Simulation summary

When an O atom (neighbours Zn at 1.98 Å (which has 4 O), In at 2.16 Å (6 O), In at 2.19 Å (6 O), In at 2.30 Å (6 O)) in a-InZnO (In:Zn = 2:1) (defect-free, melt-quenched sample 6) is calculated with r²SCAN (remark: not checked against measurements; a learned potential made the glass), the initial-state chemical shift of the O 1s binding energy from its mean in the defect-free film is -0.01 eV.

We ran HSE06 on r²SCAN geometries on a Ga atom (bonded to 4 O; 3.01 Å from the defect) at interstitial H (charge -1; as H on metal; nearest metals Ga at 1.6 Å, Ga at 2.3 Å, Ga at 2.5 Å, Ga at 2.7 Å and Ga at 3.0 Å) in amorphous indium gallium zinc oxide with an atomic ratio of In:Ga:Zn = 2:3:1 (remark: such values missed their lab check; a learned potential made the glass; usually not the lowest form at this charge; the sign means little, as η is near 1) and found that its NQCC C_Q for Ga-71 is 8.5 MHz.

When interstitial hydrogen in amorphous indium tin oxide (In:Sn = 9:1) (structure 4, 153 atoms per cell, EF = EC, μ = ½E(H2)) is calculated with r²SCAN (remark: a learned potential made the glass; not checked against measurements; includes a lasting rearrangement of the glass), the E_form at the most stable site (OH beside 2 trapped e⁻, q = -1) is 0.94 eV.

When the band of the scissor of CH2 bonded to C and Ru (one mode per cell) at the reacting site after the step Pt(MeCp)Me3 → C9H15Pt* + H* (Pt(MeCp)Me3 dissociates at a C-H bond of the ring's methyl) on Ru(0001), with a quarter layer of O in hcp hollows (2×2) (lateral cell size 1.0 nm²) is calculated with PBEsol (remark: such values missed their lab check in r2SCAN+rVV10; the product may have lower forms), the ω_harm is 1306 cm⁻¹.